Computed values

LaTa3O9 (space group No. 11) by r²SCAN -> rate of change of the band gap with pressure 37.2 meV/GPa, calculated band-gap deformation potential dE_g/d ln V -5.11 eV, calculated hydrostatic deformation potential of the lowest direct gap (dE/d ln V) -4.96 eV, inverse volume compressibility 137 GPa
V12Au3Al (space group Pmmm) by r²SCAN -> N(E_F) 1.00 per eV per atom
ZnNb6S8 (space group No. 147) by r²SCAN -> L* (CIELAB colour) 72, CIELAB red-green coordinate a* -3, b* (CIELAB color) 0.00, colour coordinate C* (CIELAB) 3
Rh3Ge2 (space group No. 164) by r²SCAN -> real dielectric function ε_1(633 nm) 2.2, imaginary part of the dielectric function at 633 nm 17
TiNi3Pt4 (space group No. 139) by r²SCAN -> abs(m_spin) on Pt (SOC) 0.18 Bohr magnetons, net spin magnetic moment including spin–orbit interaction 2.74 μB per formula unit
Tm2AlSi2 (space group No. 71) by r²SCAN (remark: 4f levels left out) -> calculated bandgap 0.00 eV
YPdGa2Al (space group I-4m2) by r²SCAN -> formation energy from the elements -0.76 eV/atom
Zr2B3 (space group No. 63) by r²SCAN -> Zr 4d partial density of states at the Fermi level per eV per Zr atom 0.64, B 2p partial density of states at the Fermi level per eV per B atom 0.11